Simulation summary

ZrNi<sub>2</sub>Si<sub>2</sub> (I4/mmm), rhenium-for-nickel substitution, 1 in 10; PBEsol; energy of substitution 1.48 eV
Ga<sub>4</sub>PSb<sub>3</sub> (R3m), indium-for-gallium substitution (site 1 of 4), 1 in 16; PET-OMAD-S (machine-learned potential); energy of substitution 0.45 eV
GeS2 (P42/nmc), Te substituting for S, 1 in 16; r2SCAN+D3(BJ); energy of substitution 1.02 eV
FeSb<sub>2</sub>Se<sub>4</sub> (P-1), arsenic-for-selenium substitution (site 2 of 4), 1 in 16; PET-OMat-S (machine-learned potential) (remark: not the ground state); energy of substitution 0.59 eV
Pb<sub>6</sub>CdTe<sub>7</sub> (I4/mmm), gallium-for-lead substitution (site 2 of 3), 1 in 12; PBEsol; energy of substitution 0.82 eV
Sc2In3AlN6 (Pmm2), O substituting for N (site 4 of 6), 1 in 12; PBEsol; energy of substitution -2.04 eV
Sc<sub>5</sub>Se<sub>4</sub> (I4/m), phosphorus-for-selenium substitution, 1 in 12; PBEsol; energy of substitution 0.28 eV
PdPtGe (P31m), Al substituting for Ge (next to 6 Pd and 3 Pt), 1 in 9; PBEsol; energy of substitution -0.82 eV